First-principles data

With TASK, we obtain for oxygen vacancy with incorporated nitrogen near the interface between amorphous HfO₂ and the amorphous Al₂O₃ beneath it (within non-crystalline Al₂O₃, 0.1 Å from interface no. 1) (remark: one site in one model; shallow levels aren't counted; the defect moves or rebonds away from this site; includes a wider rearrangement of the stack; a more oxidized form may be more stable) a stable charge state at the VBM of amorphous HfO₂ of 5 e and a stable charge q with the Fermi energy at the amorphous HfO₂ conduction-band edge of -1 e.